First-principles data

## unimolecular gas-phase decomposition of Ni(PH<sub>3</sub>) to Ni + PH<sub>3</sub>
r2SCAN-D4//ωB97X-D3(BJ) results
remark: not checked against measurements; the double hybrid and the other functionals disagree; an electronic state is unsure
bond dissociation energy at 0 K: 1.19 eV

## gas-phase dissociation Si(OH)(OtBu) → Si(OH) + OtBu
ωB97M-V//ωB97X-D3(BJ) results
remark: not checked against measurements
bond dissociation energy at 0 K: 4.90 eV

## the gas-phase dissociation AlH2(NHtBu) → AlH(NHtBu) + H
PBE0-D3(BJ)//ωB97X-D3(BJ) results
remark: not checked against measurements
bond dissociation energy at 0 K: 3.40 eV

## cleavage of the RuO<sub>3</sub>–F bond in gas-phase RuO<sub>3</sub>F
CCSD(T)//ωB97X-D3(BJ) results
remark: not checked against measurements; some of this molecule's thresholds have a large triples correction
bond dissociation energy at 0 K: 2.77 eV

## gas-phase dissociation Ni(acac) → Ni + acac, acac: acetylacetonato
B2GP-PLYP-D3(BJ)//ωB97X-D3(BJ) results
remark: not checked against measurements
bond dissociation energy at 0 K: 4.17 eV

## the gas-phase dissociation Ir(hfac)(cod) → Ir(cod) + hfac, cod: 1,5-cyclooctadiene, hfac: hexafluoroacetylacetonato
ωB97M-V//ωB97X-D3(BJ) results
remark: not checked against measurements
bond dissociation energy at 0 K: 5.46 eV

## the gas-phase dissociation InMeF → InMe + F
CCSD(T)//ωB97X-D3(BJ) results
remark: not checked against measurements
bond dissociation energy at 0 K: 3.61 eV

## removal of H<sub>2</sub>O from gaseous GaH(OH<sub>2</sub>) to leave GaH
B2GP-PLYP-D3(BJ)//ωB97X-D3(BJ) results
remark: not checked against measurements
bond dissociation energy at 0 K: 0.26 eV

## gas-phase dissociation 2-C4F6 → CF3CCCF2 + F, parent molecule: hexafluoro-2-butyne
PBE0-D3(BJ)//ωB97X-D3(BJ) results
remark: not checked against measurements
bond dissociation energy at 0 K: 4.65 eV

## cleavage of the RuH<sub>2</sub>–F bond in gas-phase RuH<sub>2</sub>F
B2GP-PLYP-D3(BJ)//ωB97X-D3(BJ) results
remark: not checked against measurements; a species has a lower, rearranged form
bond dissociation energy at 0 K: 4.10 eV

## gas-phase dissociation AlMe2(OH2) → AlMe2 + H2O
PBE0-D3(BJ)//ωB97X-D3(BJ) results
remark: not checked against measurements
bond dissociation energy at 0 K: 0.51 eV

## removal of CO from gaseous Ni(CO)<sub>2</sub>(OH<sub>2</sub>) to leave Ni(CO)(OH<sub>2</sub>)
CCSD(T)//ωB97X-D3(BJ) results
remark: not checked against measurements; some of this molecule's thresholds have a large triples correction
bond dissociation energy at 0 K: 1.19 eV

## gas-phase dissociation SnMe3(Me-amd) → SnMe3 + Me-amd, Me-amd: N,N'-dimethylacetamidinato
ωB97M-V//ωB97X-D3(BJ) results
remark: not checked against measurements
bond dissociation energy at 0 K: 3.14 eV

## cleavage of the WF<sub>4</sub>–S bond in gas-phase WSF<sub>4</sub>
r2SCAN-D4//ωB97X-D3(BJ) results
remark: not checked against measurements
bond dissociation energy at 0 K: 5.33 eV

## the gas-phase dissociation MgHEt → MgEt + H
B2GP-PLYP-D3(BJ)//ωB97X-D3(BJ) results
remark: not checked against measurements
bond dissociation energy at 0 K: 2.81 eV

## cleavage of the SbH(NCO)–H bond in gas-phase SbH<sub>2</sub>(NCO)
B2GP-PLYP-D3(BJ)//ωB97X-D3(BJ) results
remark: not checked against measurements
bond dissociation energy at 0 K: 2.61 eV